DFT results

PBEsol run on single Mo adatom on the Ta(110) surface alloy with 25 at.% Mg in the outermost layer (remark: not checked against measurements; a lower route may have been missed; the adatom is metastable, as it's lower once it enters or rearranges the surface; the added element's arrangement is assumed) finished: lowest hopping diffusion barrier = 1.698 eV, activation barrier for atomic exchange between the adatom and the surface layer = 1.147 eV
r2SCAN+rVV10 run on individual Pd adatom on monolayer graphene (remark: this method missed its lab check on barriers) finished: lowest hopping diffusion barrier = 0.036 eV
r2SCAN+rVV10 run on single Cu adatom on the Ru(0001) surface alloy with 25 at.% Sb in the outermost layer (remark: not checked against measurements; the slab's magnetism may be an artefact; the added element's arrangement is assumed) finished: lowest hopping diffusion barrier = 0.571 eV, activation barrier for atomic exchange between the adatom and the surface layer = 0.908 eV
PBEsol run on a single Ru adatom on one layer of pseudomorphic Rh on Cu(111) (remark: not checked against measurements; functionals disagree on its spin; the added element's arrangement is assumed) finished: lowest hopping diffusion barrier = 0.204 eV
r2SCAN+rVV10 run on single Rh adatom on Rh(111) with 25% of the surface-layer atoms replaced by W (remark: not checked against measurements; the program warned about an electronic state; the slab's magnetism may be an artefact; the added element's arrangement is assumed) finished: lowest hopping diffusion barrier = 1.013 eV
rev-vdW-DF2 run on single tantalum adatom on the clean (001) face of tetragonal W2N isostructural with β-Mo2N (remark: the same calculation in r2SCAN+rVV10 missed its lab check on barriers; the adatom is metastable, as it's lower once it enters or rearranges the surface; it may sink or react before it hops; the surface is metastable, as it has a lower form) finished: lowest hopping diffusion barrier = 1.180 eV
RPBE run on single Cu adatom on the Mo(110) surface alloy with 25 at.% Co in the outermost layer (remark: not checked against measurements; the added element's arrangement is assumed) finished: lowest hopping diffusion barrier = 0.364 eV, activation barrier for atomic exchange between the adatom and the surface layer = 1.257 eV
PBEsol run on Ni monomer on Ir(111) (remark: the same calculation in r2SCAN+rVV10 missed its lab check on barriers; functionals disagree on its spin) finished: lowest hopping diffusion barrier = 0.223 eV
r2SCAN+rVV10 run on single Ru adatom on the W(110) surface alloy with 25 at.% Cr in the outermost layer (remark: not checked against measurements; the slab's magnetism may be an artefact; the added element's arrangement is assumed) finished: lowest hopping diffusion barrier = 0.848 eV
rev-vdW-DF2 run on single H adatom on bare rutile TiO2(110) (remark: the same calculation in r2SCAN+rVV10 missed its lab check on barriers; depends on the slab's thickness) finished: lowest hopping diffusion barrier = 1.103 eV, Ed (hopping, second easiest direction) = 2.180 eV
r2SCAN+rVV10 run on a single Cu adatom on one layer of pseudomorphic Ni on Co(0001) (remark: not checked against measurements; the added element's arrangement is assumed) finished: lowest hopping diffusion barrier = 0.061 eV
rev-vdW-DF2 run on single Sb adatom supported on a MoS2 monolayer sheet (remark: the same calculation in r2SCAN+rVV10 missed its lab check on barriers; the search for paths was incomplete; a saddle lies slightly off the traced path; assumes that the spin changes freely along the path) finished: lowest hopping diffusion barrier = 0.176 eV